Simulation summary

1. amorphous SiO2 film surface with an areal OH density of 4.1/nm², reaction O-H* + MoO2Cl2 → O-MoO2Cl* + HCl at a full inhibitor layer of pinacolborane (bound by HBpin + H* → BC6H12O2* + H2; 2.8 per nm²), simulation cell cross-section 1.45 nm²: HSE06-D3(BJ)//r²SCAN+rVV10 (remark: not checked against measurements; one patch of a glass that a learned potential made; the reference layer relaxed to a lower form; the slab has a lower form) transition-state energy (relative to the separated reactants) 1.22 eV, activation barrier (from the adsorbed state) 1.76 eV, reaction energy (from the separated reactants to the adsorbed products) 1.06 eV, reaction energy (from the separated reactants to the separated products) 0.95 eV
2. a-Si3N4 slab terminated by NH2 (4.3 nm⁻²) and NH (4.3 nm⁻²), reaction [CH3O3S]* + Hf(NMe2)4 → NMe2* + [CH3O3S]Hf(NMe2)3 (Hf(NMe2)4 = tetrakis(dimethylamido)hafnium) at a full inhibitor layer of methanesulfonic acid (bound by MeSO3H + NH2* → CH3SO3* + NH3; 3.4 per nm²), simulation cell cross-section 1.16 nm²: HSE06-D3(BJ)//r²SCAN+rVV10 (remark: not checked against measurements; a higher saddle may lie on the way; an unconfirmed saddle; its edge-sharing tetrahedra may be unusually reactive; one patch of a glass that a learned potential made; the slab has a lower form) transition-state energy (relative to the separated reactants) 2.97 eV, activation barrier (from the adsorbed state) 3.82 eV
3. bare (100) face of TiN, reaction MoCp2H2 → C10H11Mo* + H* (by C-H scission, with the H going to the surface's N; MoCp2H2 = bis(cyclopentadienyl)dihydridomolybdenum), simulation cell cross-section 1.16 nm²: r²SCAN+rVV10 (remark: this method missed its lab check on barriers; a higher saddle may lie on the way; crowded by its periodic images) transition-state energy (relative to the separated reactants) -0.90 eV
4. amorphous Al2O3 film surface with an areal OH density of 7.2/nm², reaction O-[C4H12NSi]* + Ru(EtCp)2 → O-Ru(EtCp)* + [C4H12NSi]EtCp (Ru(EtCp)2 = bis(ethylcyclopentadienyl)ruthenium) at a full inhibitor layer of bis(dimethylamino)dimethylsilane (bound by SiMe2(NMe2)2 + H* → SiC4H12N* + C2H7N; 1.8 per nm²), less one molecule per cell,, simulation cell cross-section 1.11 nm²: ωB97M-V//r²SCAN+rVV10 (remark: not checked against measurements; a higher saddle may lie on the way; from a constrained structure, not a true saddle; one patch of a glass that a learned potential made; the slab has a lower form) transition-state energy (relative to the separated reactants) 3.19 eV, activation barrier (from the adsorbed state) 4.50 eV
5. amorphous Ta2O5 film surface with an areal OH density of 4.7/nm², reaction O-H* + Ru(tmm)(CO)3 → O-Ru(CO)3(tmm·H)* (Ru(tmm)(CO)3 = tricarbonyl(trimethylenemethane)ruthenium) at a full inhibitor layer of butanethiol (bound by BuSH + OH* → C4H9S* + H2O; 3.1 per nm²), less one molecule per cell,, simulation cell cross-section 1.27 nm²: ωB97M-V//r²SCAN+rVV10 (remark: not checked against measurements; an unconfirmed saddle; one patch of a glass that a learned potential made; the slab has a lower form) transition-state energy (relative to the separated reactants) -0.09 eV, activation barrier (from the adsorbed state) 0.96 eV, shift of the transition-state energy by the inhibitor (inhibited less uninhibited surface, each at its best site) -0.33 eV
6. amorphous HfO2 with 6.7 OH per nm², reaction O-H* + HfCl4 → O-HfCl3* + HCl at a full inhibitor layer of bis(dimethylamino)dimethylsilane (bound by SiMe2(NMe2)2 + H* → SiC4H12N* + C2H7N; 1.7 per nm²), less one molecule per cell,, 1.19 nm² cell: ωB97M-V//r²SCAN+rVV10 (remark: not checked against measurements; from a constrained structure, not a true saddle; one patch of a glass that a learned potential made; the true top may be higher) transition-state energy (relative to the separated reactants) -1.26 eV, activation barrier (from the adsorbed state) 0.96 eV, shift of the transition-state energy by the inhibitor (inhibited less uninhibited surface, each at its best site) 0.34 eV
7. Ru(0001) (clean surface), reaction [C6H17N2Si]* + Ta(NMe2)5 → NMe2* + [C6H17N2Si]Ta(NMe2)4* (Ta(NMe2)5 = pentakis(dimethylamido)tantalum) at a full inhibitor layer of bis(dimethylamino)dimethylsilane (bound by SiMe2(NMe2)2 → SiC6H17N2* + ½ H2; 1.9 per nm²), less one molecule per cell,, simulation cell cross-section 1.57 nm²: rev-vdW-DF2//r²SCAN+rVV10 (remark: not checked against measurements; a structure isn't fully relaxed; from a constrained structure, not a true saddle) transition-state energy (relative to the separated reactants) 2.15 eV, activation barrier (from the adsorbed state) 3.18 eV
8. OH-terminated a-WO3 (4.1 OH/nm²) as a model for tungsten native oxide, reaction O-[C4H13NSi]* + MoO2Cl2 → O-MoOCl2(O[C4H13NSi])* at a full inhibitor layer of bis(dimethylamino)dimethylsilane (bound by SiMe2(NMe2)2 + 2 H* → SiC4H13N* + C2H7N; 2.0 per nm²), less one molecule per cell,, simulation cell cross-section 1.46 nm²: HSE06-D3(BJ)//r²SCAN+rVV10 (remark: not checked against measurements; one patch of a glass that a learned potential made) transition-state energy (relative to the separated reactants) 0.35 eV, activation barrier (from the adsorbed state) 1.80 eV, reaction energy (from the separated reactants to the adsorbed products) -0.21 eV
9. borophosphosilicate glass (Si28B6P4O75, B:P:Si = 3:2:14), reaction B-O + H2 → B-H + H-O of one molecule with one B-O bond, one representative 1.37 Å B–O bond in a 138° B–O–Si linkage, with 3 O ligands on the attacked B and 1 B and 1 Si on the leaving O: r²SCAN+rVV10 (remark: barely checked against measurements; the glass is a bond-switching model; probably about 0.2 eV too low, to judge by coupled cluster on molecules) transition-state energy (relative to the free gas and the empty glass) 2.16 eV, activation barrier (from the molecule's lowest state beside the bond) 2.26 eV
10. W(110) (clean surface), reaction [C5H7O2]* + Ta(NMe2)5 → NMe2* + [C5H7O2]Ta(NMe2)4* (Ta(NMe2)5 = pentakis(dimethylamido)tantalum) at a full inhibitor layer of acetylacetone (enol) (bound by Hacac → C5H7O2* + ½ H2; 2.7 per nm²), simulation cell cross-section 1.48 nm²: rev-vdW-DF2//r²SCAN+rVV10 (remark: not checked against measurements; from a constrained structure, not a true saddle) transition-state energy (relative to the separated reactants) 4.91 eV, activation barrier (from the adsorbed state) 5.57 eV
11. organosilicate glass (SiCOH) with one methyl group to three Si (modelled as Si30C10O55H30), reaction Si-O + H2O → Si-OH + H-O of one molecule with one Si-O bond, at one 1.62 Å bond picked for a low transition state, with the attacked Si bonded to 4 O, and the leaving O to 2 Si at an angle of 122° to the bond: r²SCAN+rVV10 (remark: barely checked against measurements; the glass is a bond-switching model; probably about 0.2 eV too low, to judge by coupled cluster on molecules) transition-state energy (relative to the free gas and the empty glass) 0.51 eV, activation barrier (from the molecule's lowest state beside the bond) 0.93 eV
12. Si27C18O45H54 supercell representing low-k OSG (SiCOH) with 2 terminal methyls per 3 Si, reaction Si-CH3 + NH3 → Si-NH2 + CH4 of one molecule with one Si-CH3 bond, lowest among the bonds of this kind examined: r²SCAN on r²SCAN+rVV10 geometries (remark: barely checked against measurements; the glass is a bond-switching model; probably about 0.2 eV too low, to judge by coupled cluster on molecules) transition-state energy (relative to the free gas and the empty glass) 1.98 eV
13. Cu(111) (clean surface), reaction Hf(OiPr)4 → Hf(OiPr)3* + OiPr* (Hf(OiPr)4 = tetraisopropoxohafnium) at a full inhibitor layer of acetylacetone (enol) (bound by Hacac → C5H7O2* + ½ H2; 2.7 per nm²), less one molecule per cell,, simulation cell cross-section 1.48 nm²: rev-vdW-DF2//r²SCAN+rVV10 (remark: not checked against measurements; from a constrained structure, not a true saddle; the inhibitors move aside, over an unknown barrier) transition-state energy (relative to the separated reactants) 0.20 eV, activation barrier (from the adsorbed state) 0.85 eV, shift of the transition-state energy by the inhibitor (inhibited less uninhibited surface, each at its best site) 1.00 eV
14. a-SiOC (9 at.% C, H-free, Si42C10O64 supercell), reaction Si-O + HCl → Si-Cl + H-O of one molecule with one Si-O bond, scission of one 1.7 Å bond chosen for its low-lying transition state, with 3 O and 1 C around the attacked silicon and 2 Si subtending 125° at the leaving oxygen: r²SCAN+rVV10 (remark: barely checked against measurements; the glass is a bond-switching model; probably about 0.2 eV too low, to judge by coupled cluster on molecules) transition-state energy (relative to the free gas and the empty glass) 0.30 eV, activation barrier (from the molecule's lowest state beside the bond) 0.79 eV
15. glassy phosphosilicate network of composition Si32P4O74 with 0.125 P atoms per Si, reaction Si-O + NH3 → Si-NH2 + H-O of one molecule with one Si-O bond, attack at the Si of one SiO4 unit, 1.61 Å bond taken as typical, leaving O shared by 2 Si with a bridging angle of 156°: rev-vdW-DF2 on r²SCAN+rVV10 geometries (remark: barely checked against measurements; the glass is a bond-switching model; probably about 0.2 eV too low, to judge by coupled cluster on molecules; the attacked bond doesn't fully break; a higher saddle may lie on the way) transition-state energy (relative to the free gas and the empty glass) 2.00 eV, activation barrier (from the molecule's lowest state beside the bond) 2.00 eV
16. amorphous TiO2 film surface with an areal OH density of 4.1/nm², reaction MoCl5 → MoCl4* + Cl* at a full inhibitor layer of 3-hexyne (bound by hexyne + H* → C6H11*; 2.7 per nm²), less one molecule per cell,, simulation cell cross-section 1.46 nm²: HSE06-D3(BJ)//r²SCAN+rVV10 (remark: not checked against measurements; an unconfirmed saddle; one patch of a glass that a learned potential made) transition-state energy (relative to the separated reactants) -1.35 eV, activation barrier (from the adsorbed state) 0.09 eV, shift of the transition-state energy by the inhibitor (inhibited less uninhibited surface, each at its best site) 0.22 eV